Q: What does HSE06 hybrid DFT give for C on Si's site with added F near the interface of nitrided SiO2 on the polar faces of 4H-SiC (interface 1 of nitrided SiO2 on Si-face 4H-SiC (0001), 0.7 Å into the 4H-SiC) (remark: one site in one model)?
A: The M_tot (spin) for charge state +3 is 0.00 Bohr magnetons.

Q: What does HSE06 hybrid DFT give for a Si vacancy near the interface of HfO2/SiO2 on Si(110) (4.4 Å into the Si from interface 1, the upper (110) face of Si against SiO2, at a site bonded to 4 Si) (remark: one site in one model)?
A: The M_tot (spin) for charge state +2 is 0.00 Bohr magnetons and the shortest Si-Si distance across the vacancy in charge state +2 is 2.88 angstrom.

Task: estimate the HSE06 hybrid DFT result for an O vacancy with added H near the interface of monoclinic HfO2(001) on amorphous SiO2 (1.5 Å into the monoclinic HfO2 from interface 1) (remark: one site in one model; the defect moves or rebonds away from this site).
Answer: M_tot (spin) for charge state -1 0.00 Bohr magnetons, shortest bond length of the H atom, to Hf, charge state -1 1.906 angstrom and intrinsic atomic orbital (IAO) partial charge of H in charge state -1 -0.26 e